Calculated properties

Ca2Pd2O5 in P21/m by r2SCAN meta-GGA => crystal density 5.52 g/cm3, E_hull (compound itself excluded from the hull) 81 meV/atom, cohesion energy 4.69 eV/atom
ZnAlN in P3m1 by r2SCAN meta-GGA => crystal density 4.65 g/cm3, E_hull (compound itself excluded from the hull) 162 meV/atom, cohesion energy 4.21 eV/atom, D(E_F) 0.16 per eV per atom
antiperovskite Mn3CuN in Pm-3m by r2SCAN meta-GGA (remark: the magnetic order is undecided) => highest magnetic moment on any atom 3.18 μ_B, J_s 2.04 T, unsigned degree of spin polarisation at E_F 6 %, energy of the lowest non-ferromagnetic order relative to the ferromagnetic state 2 meV per magnetic atom; vs expt.: Mn3CuN (tetragonal, P4/mmm): ordered moment = 2.85 μB (for Mn, Mn I and II sites, approximate)
Sn5Si in P-1 by r2SCAN meta-GGA => cohesion energy 3.43 eV/atom, D(E_F) 0.015 per eV per atom
(0001)-oriented Li3CaCuTe3 surface in R3m by r²SCAN+rVV10 => surface formation energy 0.3 J/m²
ZrMoO4 in P21/c by r2SCAN meta-GGA => formation energy from the elements -2.9 eV/atom
SrSnNbN3 in P2/c by r2SCAN meta-GGA => net spin moment 0.0 Bohr magnetons per atom
(1 0 0)-oriented Re3Se4F surface in C2/m by r²SCAN+rVV10 => surface formation energy 0.4 J/m²
Cu2Zr2O5 in P-1 by r2SCAN meta-GGA => crystal density 4.86 g/cm3, E_hull (compound itself excluded from the hull) 167 meV/atom, cohesion energy 6.21 eV/atom
Ag2Zn2O5 in P1 by r2SCAN meta-GGA => formation energy from the elements -0.8 eV/atom
K3TlTi2Nb2Te8 in P-3m1 by r2SCAN meta-GGA (remark: the magnetic order is undecided) => net spin moment 0.1 Bohr magnetons per atom
Co3Ag3Sb4 in I-43d by r²SCAN+rVV10 => formation energy from the elements 0.3 eV/atom
Zr2TiO6 in P212121 by r2SCAN meta-GGA => mean atomic volume 11 Å3/atom
RuTaO5 in Pbam by HSE06 hybrid DFT => calculated band gap 1.6 eV
Cu2CdO4 in Fd-3m by r²SCAN+U => net spin moment 0.6 Bohr magnetons per atom
MnAl3N4 in P3m1 by r2SCAN meta-GGA => shear elastic modulus 95 GPa, modulus of elasticity 246 GPa
Zr4V3CrAs4 in P21/m by r2SCAN meta-GGA => B_0 139 GPa
Mn2PdBi2 in Cm by r²SCAN+rVV10 => net spin moment 0.8 Bohr magnetons per atom
SrTaCu2As3 in C2 by r2SCAN meta-GGA => net spin moment 0.0 Bohr magnetons per atom
Sc2CF2 in P-3m1 by diffusion Monte Carlo on cohesion (with LDA's fixed nodes, against r²SCAN+rVV10) => diffusion Monte Carlo correction to the cohesive energy -0.28 eV/atom
NiAu2ZrO4 in P-1 by r²SCAN+U => formation energy from the elements -1.7 eV/atom
Ba5TeS4 in R-3m, compare: mixture by PBEsol against the same mixture relaxed again => E(compound) − E(competing-phase mixture) in PBEsol 17 meV/atom
Al2WO6 in P42/mnm by r2SCAN meta-GGA => shear elastic modulus 144 GPa, modulus of elasticity 361 GPa
Ti5MnSb2 in I4/mcm by r2SCAN meta-GGA => B_0 112 GPa
(01-15)-oriented Li2HfTeO6 surface in R3 by r²SCAN+rVV10 (remark: may be polar) => surface formation energy 1.9 J/m²
(1 0 0)-oriented CuTi2Te4 surface in Fd-3m by r2SCAN meta-GGA => surface formation energy 0.4 J/m²
FeBSe3 in C2/m by r²SCAN+rVV10 => mean atomic volume 22 Å3/atom
Ti2SiS5 in P-1 by r²SCAN+rVV10 (remark: the magnetic order is undecided) => highest magnetic moment on any atom 0.51 μ_B, J_s 0.04 T, unsigned degree of spin polarisation at E_F 31 %
ScGaTiO5 in P21/c by r²SCAN+U => formation energy from the elements -3.1 eV/atom
Sc2WTe5 in P1 by r²SCAN+rVV10 => crystal density 6.61 g/cm3, E_hull (compound itself excluded from the hull) 47 meV/atom, cohesion energy 4.57 eV/atom, D(E_F) 0.23 per eV per atom
Sc2Ge2SeF13 in P-1 by r²SCAN+rVV10 => shear elastic modulus 21 GPa, modulus of elasticity 52 GPa
TiMnFeGa in F-43m, (110) surface by r²SCAN+rVV10 => work function Φ 4.5 eV